Q: What does SCAN give for HfMoSiC$_{3}$ (P3m1) (remark: doubtful: it includes the strain energy of another functional's geometry)?
A: The ΔE$_{f}$ is 0.03 eV per atom.

Task: estimate the PET-OMat-S (machine-learned potential) result for ScAgZn6 (Cmmm) (Cmmm order).
Answer: ΔE$_{f}$ -0.13 eV per atom

Q: What does SOGGA give for Fe$_{6}$BSi$_{2}$ (P$\bar{6}$2m)?
A: The ΔE$_{f}$ is -0.46 eV per atom.

Task: estimate the MACE-MPA-0+D3(BJ) (machine-learned potential) result for LiLa2AuO2S2 (P-4m2).
Answer: ΔE$_{f}$ -2.38 eV per atom

Task: estimate the RPA@r2SCAN result for TiSiC$_{2}$ (P$\bar{4}$m2).
Answer: ΔE$_{f}$ -0.06 eV per atom

Task: estimate the DFT (LDA) result for TaSn3S8 (P-3m1) (remark: doubtful: it includes the strain energy of another functional's geometry).
Answer: ΔE$_{f}$ -0.64 eV per atom

Q: What does MACE-MPA-0 (machine-learned potential) give for Pd$_{4}$Ni$_{3}$Ga (I4/mmm)?
A: The ΔE$_{f}$ is -0.18 eV per atom.

Task: estimate the r2SCAN+rVV10 result for Mg$_{3}$Sc$_{2}$O$_{6}$ (R3m).
Answer: ΔE$_{f}$ -3.30 eV per atom

Task: estimate the DFT-HSE06 result for SnGe$_{2}$ (P6$_{2}$22) (remark: doubtful: it includes the strain energy of another functional's geometry).
Answer: ΔE$_{f}$ 0.41 eV per atom

Q: What does DFT-PBEsol give for Rb2KAs (P63/mmc)?
A: The ΔE$_{f}$ is -0.30 eV per atom.

Task: estimate the SCAN result for SnGe8Si3 (P3m1) (remark: doubtful: it includes the strain energy of another functional's geometry).
Answer: ΔE$_{f}$ 0.08 eV per atom

Task: estimate the r2SCAN-L result for BaPd$_{4}$O$_{8}$ (R$\bar{3}$m) (remark: doubtful: it includes the strain energy of another functional's geometry).
Answer: ΔE$_{f}$ -0.89 eV per atom

Task: estimate the DFT-PBEsol result for HfTaNbN$_{3}$ (P3m1).
Answer: ΔE$_{f}$ -1.43 eV per atom

Task: estimate the DFT-PBEsol result for Ti$_{3}$NbCu$_{3}$ (R3m).
Answer: ΔE$_{f}$ 0.13 eV per atom

Q: What does SevenNet-l3i5 (machine-learned potential) give for SbRhF6 (R-3)?
A: The ΔE$_{f}$ is -1.95 eV per atom.

Task: estimate the r2SCAN+rVV10 result for GeGa$_{4}$Se$_{7}$ (P$\bar{3}$m1).
Answer: ΔE$_{f}$ -0.47 eV per atom

Task: estimate the r2SCAN+rVV10 result for Sn$_{3}$S$_{4}$Te$_{2}$ (P3m1) (remark: doubtful: it includes the strain energy of another functional's geometry).
Answer: ΔE$_{f}$ -0.12 eV per atom

Task: estimate the r2SCAN+rVV10 result for ZrTaSe$_{4}$ (C2/m).
Answer: ΔE$_{f}$ -1.21 eV per atom

Q: What does PET-OMat-S (machine-learned potential) give for Sn$_{3}$Ge$_{3}$Se$_{5}$Te (P4mm)?
A: The ΔE$_{f}$ is -0.29 eV per atom.

Q: What does DFT-HSE06 give for NaInSbH (P63mc)?
A: The ΔE$_{f}$ is -0.24 eV per atom.

Task: estimate the RPA@r2SCAN result for BaTaP$_{2}$ (R$\bar{3}$m).
Answer: ΔE$_{f}$ -0.86 eV per atom

Task: estimate the DFT-r2SCAN result for ordered Cd$_{0.5}$Hg$_{0.5}$BeS$_{2}$ (I$\bar{4}$2m).
Answer: ΔE$_{f}$ -0.77 eV per atom

Q: What does r2SCAN-L give for Ga5As2Bi3 (I-4m2) (remark: doubtful: it includes the strain energy of another functional's geometry)?
A: The ΔE$_{f}$ is -0.12 eV per atom.

Task: estimate the DFT-PBEsol result for Sr5CaO6 (C2/m).
Answer: ΔE$_{f}$ -2.86 eV per atom

Task: estimate the DFT-PBEsol result for ZrMnO$_{4}$ (P2$_{1}$/c).
Answer: ΔE$_{f}$ -2.56 eV per atom

Q: What does BLYP give for ordered Hf$_{0.5}$Zr$_{0.5}$Ta$_{0.5}$Nb$_{0.5}$Sn (Aem2) (remark: doubtful: it includes the strain energy of another functional's geometry)?
A: The ΔE$_{f}$ is -0.13 eV per atom.

Task: estimate the DFT-PBEsol result for Mg$_{2}$TeO$_{5}$ (C2/c).
Answer: ΔE$_{f}$ -2.04 eV per atom

Task: estimate the DFT-r2SCAN result for Ni$_{6}$ZnGe (P$\bar{6}$m2).
Answer: ΔE$_{f}$ -0.17 eV per atom

Task: estimate the PET-OMat-S (machine-learned potential) result for H4MnBi3NS6 (R3).
Answer: ΔE$_{f}$ -0.33 eV per atom

Task: estimate the WC result for Co3Ga (Fm-3m).
Answer: ΔE$_{f}$ -0.10 eV per atom

Task: estimate the MACE-MPA-0 (machine-learned potential) result for V$_{2}$TaMn$_{3}$ (P4/mmm).
Answer: ΔE$_{f}$ -0.27 eV per atom

Task: estimate the DFT-PBEsol result for TaAg$_{6}$Sb (P4/mmm).
Answer: ΔE$_{f}$ 0.27 eV per atom